We ran r²SCAN+rVV10 on ScAgSi (F-43m) and found that its bulk modulus B_0 is 88 GPa.